First-principles data

compound	space group	method	result
intermetallic Y4RuPd3	P4/mmm	r2SCAN meta-GGA	plasma frequency 4.98 eV; Fermi velocity vF (rms) 6.83 ×10⁵ m/s; ρ0λ product 14.1 ×10⁻¹⁶ Ω m²; minimum plasma frequency 4.62 eV; largest principal value of ωp 5.62 eV; figure of merit ρλ along the optimal transport axis 11.4 ×10⁻¹⁶ Ω m²
MgHgO2 (magnesium mercury oxide)	C2/c	r2SCAN+SOC	spin splitting ΔEVB 0.00 meV; valence-band spin-splitting coefficient α 0.00 eV Å; CB spin splitting 0.00 meV; spin-splitting parameter α of the conduction band 0.00 eV Å